Crystal  Space group  Case  Method  Remark  Result
a-SiC:H with 42 at.% H (modeled as Si<sub>40</sub>C<sub>44</sub>H<sub>60</sub>)  -  reaction Si-C + H2O → Si-OH + H-C of one molecule with one Si-C bond, at one 1.91 Å bond picked for a low product, with the attacked Si bonded to 1 H and 3 C, and the leaving C to 1 H and 3 Si at angles of 101°, 103° and 131° to the bond  r²SCAN on r²SCAN+rVV10 geometries  not checked against measurements; the glass is a bond-switching model  pre-reactive complex energy relative to the separated reactants (free molecule and empty glass) 0.00 eV
Ni<sub>2</sub>Al<sub>3</sub>  No. 164  random substitution of aluminum by nickel, concentration 10% on the aluminum sublattice, 6.0 per 100 sites overall  r²SCAN on PBEsol geometries  -  N(E<sub>F</sub>) 0.41 states/(eV atom)